Calculated properties

DFT (PBEsol) gives Ag2BaMgO8V2 [P-3, no. 147] (remark: doubtful) a conduction-band effective mass of 0.91 mₑ.
DFT (r2SCAN) predicts that AgCr6Se8 [R-3, no. 148] has a calculated density of 6.352 g/cm3, a ⟨d_NN⟩ of 2.404 Å, a lattice parameter along the a axis of 9.343 Å, a lattice parameter c of 10.91 Å and an average Cr-site bond length (9 nearest neighbors) of 2.472 Å.
PET-OMat-S (machine-learned potential) gives FeNb8 [I4/mmm, no. 139] (remark: without LO-TO splitting) a highest phonon wavenumber at q = 0 (without LO–TO splitting) of 220 cm-1.
DFT (r2SCAN) gives AlCoCu2Pt2 [Fmm2, no. 42] a calculated band gap E_g of 0.00 eV.
DFT (r2SCAN) gives Cl6CsHgTl [P312, no. 149] (+3% strain along [11-20], no Poisson relaxation) a conduction-band effective mass of 1.01 mₑ.
DFT (r2SCAN) gives monoclinic Ag2CO3 (uniaxial [100] strain of +1.5%) (remark: doubtful) a hole effective mass (harmonic mean over directions) of 1.143 mₑ.
rSCAN gives HfMg4O8Si [P3m1, no. 156] a calculated band gap E_g of 5.02 eV.
DFT (LDA) predicts that C2N2O6S2 [C2/c] (at 4.5 GPa) has a calculated smallest direct gap of 3.603 eV.
DFT (r2SCAN) gives BiFe2O8Sb [Immm, no. 71] (remark: doubtful: it includes the strain energy of another functional's geometry) a ΔH_f of -1.29 eV/atom.
AM05 gives Mo3Re2V2 [C2/m, no. 12] (remark: doubtful: it includes the strain energy of another functional's geometry) a ΔH_f of -0.14 eV/atom.
EAM (force field) gives Ag2CoCu2 [I4/mmm, no. 139] (+2% isotropic strain within the (001) plane) a total energy per atom referenced to zero strain of 1.836 meV/atom and a ⟨σ_∥⟩ (tension positive) of 0.912 GPa.
DFT (r2SCAN) gives Sn5Si3 [P-4m2] (+1.12% shear strain between [110] and [001]) a DOS within ~0.2 eV of E_F of 0.079 states/eV per atom, a total energy per atom referenced to zero strain of 0.450 meV/atom and a σ_shear of 0.442 GPa.